First-principles data

We ran r2SCAN+rVV10 on the band of the bend of OH bonded to Si (mixed with the Si-O stretch of OH bonded to Si; motion of the slab's own bonds; the higher in wavenumber of 2 such; one mode per cell) at the reacting site after the step Hf-O-H* + TiCl4 → Hf-O-TiCl3* + HCl (earlier: HfCl4 binds at O-H and loses Cl as HCl, then H2O replaces the grafted group's Cl with OH, releasing HCl (three times)) on α-cristobalite SiO2(101) with 4.9 single silanols per nm² (1.6 nm² cell) (remark: not checked against measurements; the product may have lower forms) and found that its IR intensity per cell with the field normal to the surface is 14 km/mol.